Within r2SCAN, hexagonal Ba3 Cl2 N3 Ta1 [P6₃cm, hexagonal] is found to have a conduction-band density-of-states effective mass of 1.9 m_e, an effective conduction band density of states (300 K) of 6.3e+19 cm⁻³, an energy difference between the first and second conduction bands of 0.24 eV, a hole eff. mass of 3.4 m_e, a hole DOS mass m_dh of 2.4 m_e and a valence band effective density of states N_v at room temperature of 9.3e+19 cm⁻³.
Within r²SCAN+rVV10, C26H34O8 [P1] is found to have a conduction-band density-of-states effective mass of 21 m_e, an effective conduction band density of states (300 K) of 2.4e+21 cm⁻³, an energy difference between the first and second conduction bands of 0.23 eV, a hole eff. mass of 30 m_e, a hole DOS mass m_dh of 9.9 m_e and a valence band effective density of states N_v at room temperature of 7.8e+20 cm⁻³.
trigonal Co1 O6 Sn1 Te1 [P-31c, trigonal] was studied in r²SCAN+U, where its conduction-band density-of-states effective mass equals 0.31 m_e, its effective conduction band density of states (300 K) equals 4.3e+18 cm⁻³, its ΔE to next CB (same spin) equals 1.52 eV, its hole eff. mass equals 7.1 m_e, its hole DOS mass m_dh equals 10 m_e and its valence band effective density of states N_v at room temperature equals 8.4e+20 cm⁻³.
Within r²SCAN+rVV10, rhombohedral Bi2 Hg1 Rb4 [R-3m, rhombohedral] is found to have a conduction-band density-of-states effective mass of 0.23 m_e, an effective conduction band density of states (300 K) of 2.7e+18 cm⁻³, an energy difference between the first and second conduction bands of 1.53 eV, a hole eff. mass of 2.9 m_e, a hole DOS mass m_dh of 9.7 m_e and a valence band effective density of states N_v at room temperature of 7.6e+20 cm⁻³.
monoclinic C₁₁H₈N₂S [P2₁, monoclinic] was studied in r²SCAN+rVV10, where its conduction-band density-of-states effective mass equals 3.8 m_e, its effective conduction band density of states (300 K) equals 1.9e+20 cm⁻³, its energy difference between the first and second conduction bands equals 0.05 eV, its hole eff. mass equals 6.3 m_e, its hole DOS mass m_dh equals 4.8 m_e and its valence band effective density of states N_v at room temperature equals 2.7e+20 cm⁻³.
Within r²SCAN+rVV10, rhombohedral Ag1 B2 Br8 Rb1 [R-3, rhombohedral] is found to have a conduction-band density-of-states effective mass of 0.51 m_e, an effective conduction band density of states (300 K) of 9.2e+18 cm⁻³, an energy difference between the first and second conduction bands of 0.99 eV, a hole eff. mass of 2.7 m_e, a hole DOS mass m_dh of 6.4 m_e and a valence band effective density of states N_v at room temperature of 4.1e+20 cm⁻³.
Within r²SCAN+rVV10, triclinic C₁₅H₁₃MnN₂O₄ [P-1, triclinic] is found to have a conduction-band density-of-states effective mass of 14 m_e, an effective conduction band density of states (300 K) of 1.4e+21 cm⁻³, an energy difference between the first and second conduction bands of 0.03 eV, a hole eff. mass of 16 m_e, a hole DOS mass m_dh of 11 m_e and a valence band effective density of states N_v at room temperature of 8.6e+20 cm⁻³.
trigonal Cl6 In1 Sn1 Tm1 [P312, trigonal] was studied in r²SCAN+rVV10, where its conduction-band density-of-states effective mass equals 2.3 m_e, its effective conduction band density of states (300 K) equals 8.5e+19 cm⁻³, its energy difference between the first and second conduction bands equals 0.13 eV, its hole eff. mass equals 1.6 m_e, its hole DOS mass m_dh equals 1.9 m_e and its valence band effective density of states N_v at room temperature equals 6.3e+19 cm⁻³.
NaSbH2Cl8 [C2/m] was studied in r²SCAN+rVV10, where its conduction-band density-of-states effective mass equals 3.6 m_e, its effective conduction band density of states (300 K) equals 1.7e+20 cm⁻³, its energy difference between the first and second conduction bands equals 3.49 eV, its hole eff. mass equals 6.1 m_e, its hole DOS mass m_dh equals 5.8 m_e and its valence band effective density of states N_v at room temperature equals 3.5e+20 cm⁻³.
monoclinic Pu1 Rb2 Sc1 Se4 [P2/m, monoclinic] was studied in r²SCAN+rVV10, where its conduction-band density-of-states effective mass equals 8.0 m_e, its effective conduction band density of states (300 K) equals 5.7e+20 cm⁻³, its ΔE to next CB (same spin) equals 0.14 eV, its separation between E_c↑ and E_c↓ equals 0.42 eV, its hole eff. mass equals 0.59 m_e and its hole DOS mass m_dh equals 0.55 m_e.
RaAm(PO4)2 [C2/c] was studied in r2SCAN, where its conduction-band density-of-states effective mass equals 6.5 m_e, its effective conduction band density of states (300 K) equals 4.1e+20 cm⁻³, its ΔE to next CB (same spin) equals 0.00 eV, its separation between E_c↑ and E_c↓ equals 2.09 eV, its hole eff. mass equals 14 m_e and its hole DOS mass m_dh equals 9.1 m_e.
rhombohedral F3 O3 Ru2 [R-3, rhombohedral] was studied in r2SCAN, where its conduction-band density-of-states effective mass equals 1.2 m_e, its effective conduction band density of states (300 K) equals 3.2e+19 cm⁻³, its ΔE to next CB (same spin) equals 0.08 eV, its hole eff. mass equals 3.7 m_e, its hole DOS mass m_dh equals 4.2 m_e and its valence band effective density of states N_v at room temperature equals 2.2e+20 cm⁻³.